HSE06 gives TaVO3F4 in Cc a calculated direct band gap of 4.78 eV. r2SCAN predicts that ZnIn2SiN4 in P2_1/c has a calculated direct band gap of 1.31 eV. r2SCAN gives LaHfNbO5 in P3 a calculated direct band gap of 1.68 eV. r2SCAN gives HfTaN3 in Ibca a calculated direct band gap of 1.61 eV. HSE06 predicts that Lu2Cr7N9 in R-3 has a calculated direct band gap of 2.40 eV, a ρ_calc of 7.90 g/cm³ and a decomposition energy (negative if stable) of 65 meV atom⁻¹. r2SCANh predicts that GaTiSbO6 in P4_2nm has a calculated direct band gap of 3.12 eV, a calculated band-gap energy (incl. SOC) of 3.12 eV, a ρ_calc of 5.87 g/cm³ and a decomposition energy (negative if stable) of 12 meV atom⁻¹. HSE06 gives Y3Sc2Al3O12 in Ia-3d a calculated direct band gap of 6.11 eV. As measured, Y3Sc2Al3O12 (Ia-3d) has a band gap of 6.0 eV (garnet, 298 K). HSE06 gives Ba3P2F4 in C222_1 a calculated direct band gap of 1.13 eV and a calculated band-gap energy (incl. SOC) of 1.13 eV. HSE06 predicts that As2O5 in C2/c has a calculated direct band gap of 4.07 eV. HSE06+D3 gives BiPtTiO6 in P2_12_12_1 a calculated direct band gap of 1.19 eV and a ρ_calc of 8.63 g/cm³. r2SCAN+U predicts that Cu2SiO4 in R-3 has a calculated direct band gap of 1.93 eV. HSE06 gives BaLa3Y2ScHfO12 in P2_1 a calculated direct band gap of 6.02 eV and a calculated band-gap energy (incl. SOC) of 5.99 eV. HSEsol predicts that Li10ZnSn4Te5Se9 in R3 has a calculated direct band gap of 1.04 eV, a ρ_calc of 4.19 g/cm³ and a decomposition energy (negative if stable) of 130 meV atom⁻¹. HSE06 gives Ge2O(BO3)2 in Cm a calculated direct band gap of 6.66 eV. r2SCAN predicts that Zn2HfGeO6 in P2_1/c has a calculated direct band gap of 2.97 eV. r2SCAN+U+rVV10 gives Y2BiNiO6 in P1 a calculated direct band gap of 1.37 eV. HSE06 predicts that AgZn2F6 in P42/mnm has a calculated direct band gap of 2.55 eV. HSE06 gives TiAlSi2C3N in P3m1 a calculated direct band gap of 1.77 eV. r2SCAN+rVV10 gives HfMoO5 in Pbcn a calculated direct band gap of 3.12 eV. r2SCAN gives ZnScMoS4 in Imma a calculated direct band gap of 1.00 eV. HSE06+D3 gives C26H26O2N10S14 in P-1 a calculated direct band gap of 2.03 eV and a decomposition energy (negative if stable) of 288 meV atom⁻¹. r2SCAN predicts that CsLiMgH4 in P2_1 has a calculated direct band gap of 3.41 eV. PBEsol gives PrH3 in Pnnm (remark: 4f levels left out) a calculated direct band gap of 1.00 eV. HSE06 gives MnMoBO4 in P2_1 a calculated direct band gap of 3.21 eV, a ρ_calc of 5.23 g/cm³ and a decomposition energy (negative if stable) of 60 meV atom⁻¹.